Calculated properties

With r2SCANh, of the electrons alone, at long wavelengths, we obtain for Bi₂Ti₂O₇ (bismuth titanium oxide) (P4₁2₁2) a n of 2.478 and a double refraction of 0.018.
Calculations on YTe₂Se (Cmcm) with r²SCAN yield a majority-minus-minority spin polarisation of the current of 0.00 %, a smallest principal plasma frequency of 0.42 eV, a free-carrier plasma frequency along the direction where it is highest of 8.14 eV, a resistivity × mean free path (ρλ) of 19.3 10⁻¹⁶ Ω m², a ρ × λ (best axis) of 12.8 10⁻¹⁶ Ω m² and an RMS Fermi velocity vF,rms of 17.23 10⁵ m/s.
With r²SCAN, we obtain for ordered Cd₀.₅Zn₀.₅Sb (P2₁/c) a total magnetic moment per atom of 0.0 Bohr magnetons per atom.
With r²SCAN, we obtain for TiMgON (P4/mmm) a bulk modulus B of 213 GPa.
Calculations on Zn₂CuLuTe₃Se (R3m) (carriers: electrons) with HSE06 with spin-orbit coupling where it matters, over all directions yield an average electron effective mass of 0.52 m₀.
With derived from first-order quasi-harmonic phonons in HSE06 (with r2SCAN's k-mesh correction), we obtain for anatase-type ZrO₂ an abs(mean αL(300–1000 K) − 5 × 10⁻⁶/K) by HSE06 of 1.9 10⁻⁶/K.
Calculations on Ba9AgCd4Sb9 (Pmc21) with r2SCAN+rVV10 yield a total magnetic moment per atom of 0.0 Bohr magnetons per atom.
With r2SCAN+rVV10 with independent particles and HSE06's gap, at 589 nm, we obtain for Ga₂SnS₃ (gallium tin sulfide) (P3m1) a birefringence Δn at 589 nm for a photon energy below the direct gap of 0.164 and a refractive index n at 589 nm (below the direct band gap) of 2.79.
With AMSET without the carriers' screening of phonons (r2SCAN's bands fitted to HSE06's, with spin-orbit coupling), we obtain for ZnSb₂ (zinc antimonide) (P4₁2₁2) (temperature: 600, bands: hse06, carriers: electrons, doping: 19) an electron POP scattering rate at 600 K (undoped crystal) of 14.3 per ps and a thermoelectric power from AMSET for 10¹⁹ electrons/cm³ at 600 K of -480 μV K⁻¹.
With r2SCAN's bands fitted to HSE06's (with spin-orbit coupling), we obtain for Ag2AuTaTe4 (P-42m) (temperature: 600, bands: hse06, carriers: holes, doping: 19) an E_CBM − E_VBM of the bands used (HSE06+SOC) of 1.53 eV.
With a calculation of effective masses (r2SCAN on HSE06's structure, without spin-orbit coupling), we obtain for GaSeO₄F (C2/c) a conduction-band density of states effective mass of 0.49 m₀, a hole density-of-states effective mass of 3.27 m₀, a mean hole effective mass mh* of 3.39 m₀, a smallest vertical gap to the next band up among states near the conduction band edge of 1.50 eV, an electron effective mass in the lightest direction of 0.46 m₀ and a maximum directional electron effective mass of 0.55 m₀.
With r²SCAN, we obtain for ReVFeSr₃O₉ (P3m1) a bulk modulus B of 176 GPa.
With Meep, on r2SCAN, we obtain for TbZnSn (P63/mmc) a dense L/S contrast of the mask of 92.2 % and a mask's best-focus shift between two pitches of 13.1 nm.
Calculations on Ca₄Pb₂Bi intermetallic (I4̄2d) with PBEsol yield a cell volume per atom of 31 Å^3/atom.
Calculations on ordered Mg₀.₂₅Cd₀.₂₅Zn₀.₅Te (R3m) with DD-r2SCANH with spin-orbit coupling yield a calculated electronic band gap of 1.9 eV.
With r²SCAN, we obtain for a (101̄1) slab of Zr₂CN (P6₃/mmc) a surface energy γ of 2.2 J/m^2.
With r²SCAN, we obtain for ErNbRu₂ intermetallic (Fm3̄m) a modulus of elasticity in shear of 76 GPa and an E-modulus of 201 GPa.
Calculations on LiMg₆Ga₃ intermetallic (P6₃mc) with PBEsol yield a total magnetic moment per atom of 0.0 Bohr magnetons per atom.
Calculations on Th3P4-type Th₃As₄ (temperature: 600, bands: hse06, carriers: electrons, doping: 19) with strained cells' stresses (r2SCAN) yield a longitudinal modulus used as AMSET input of 175 GPa.
Calculations on Ca₂MgMoO₆ (calcium magnesium molybdenum oxide) (P2₁/c) with r2SCAN+U yield a density of 4.28 g/cm^3 and a formation energy ΔEcp relative to the most competing phases of 0 meV/atom.
With r2SCAN, harmonic, we obtain for WOsB₂ (tungsten osmium boride) (P6̄m2) a lowest zone-centre optical mode frequency calculated with r2SCAN (negative if imaginary) of 168 cm⁻¹, a highest optical phonon frequency at the Gamma point calculated with r2SCAN without LO/TO splitting of 760 cm⁻¹, a lowest phonon frequency at cell-doubling wave vectors from r2SCAN (negative values denote imaginary modes) of 110 cm⁻¹, a largest imaginary phonon frequency (r2SCAN, given as negative, 0 if none) of 0 cm⁻¹, a highest r2SCAN phonon frequency of 760 cm⁻¹ and an average phonon frequency ⟨ω⟩ calculated with r2SCAN of 387 cm⁻¹.
With r²SCAN, we obtain for Li₁₂Mg₃Si₄ (lithium magnesium silicide) (I4̄3d) a bulk modulus B of 39 GPa.
Calculations on Cu₂GeO₃ (Pmmn) with r2SCAN+U+rVV10 yield a bulk modulus B of 116 GPa.
With r²SCAN, we obtain for Nb₂Bi₄SrO₁₁Te (Pmc2₁) a density of 7.90 g/cm^3, a formation energy ΔEcp relative to the most competing phases of 4 meV/atom and an energy of cohesion of 5.10 eV atom⁻¹.
With r2SCAN+U, we obtain for ordered W₀.₅Mo₀.₅O₃ (P1̄) (remark: without LO-TO splitting) an ω_max(Γ) of 1047 cm⁻¹.
Calculations on Nb₈SiO₂₂ (C2) with r2SCANh, of the electrons alone, at long wavelengths yield a n of 2.127 and a double refraction of 0.069.
With Boltzmann equation in r2SCAN+U, we obtain for BiNiO₄ (bismuth nickel oxide) (I4₁md) (remark: without scattering by spins) a lattice thermal conductivity anisotropy κ_max/κ_min at 300 K (r2SCAN+U, BTE) of 1.56, a minimum over directions of the lattice thermal conductivity κl at 300 K from Boltzmann transport using r2SCAN with a Hubbard U correction of 6.53 W m⁻¹ K⁻¹ and an average lattice thermal conductivity at 300 K (r2SCAN+U) of 7.74 W m⁻¹ K⁻¹.
Calculations on Sr4Hf3Si(BO3)8 (R-3) with HSE06 yield a calculated electronic band gap of 6.8 eV.
With r²SCAN, we obtain for a (010) slab of YWN₃ (yttrium tungsten nitride) (Pna2₁) a surface energy γ of 1.5 J/m^2.
With r²SCAN, we obtain for a (112̄0) slab of LiPaO₃ (lithium protactinium oxide) (R3c) a surface energy γ of 1.1 J/m^2.
With r2SCAN+U, we obtain for Ti₂VO₆ (titanium vanadium oxide) (Pmn2₁) a density of 4.33 g/cm^3 and a formation energy ΔEcp relative to the most competing phases of 17 meV/atom.
With r²SCAN, we obtain for Chevrel phase Mo₆MgS₈ a density of 5.20 g/cm^3, a formation energy ΔEcp relative to the most competing phases of 31 meV/atom, an energy of cohesion of 4.83 eV atom⁻¹ and a density of states at the Fermi level of 0.61 per eV per atom.